CdCl2 in P-4m2, two-dimensional structure, thickness 1 layer
functional: PBE0@PBE
electron affinity: 3.47 eV

ordered Sb2Se0.5S2.5, two-dimensional structure
functional: PBE0@PBE
electron affinity: 4.74 eV

ordered W0.5Mo0.5S2 in Pmmn, two-dimensional structure, thickness 1 layer
functional: HSEsol
electron affinity: 3.88 eV

Si3GeSn2(11-20) surface in P3m1, 6.2 Å layer with hydrogen surface passivation
functional: DFT-PBEsol
electron affinity: 3.32 eV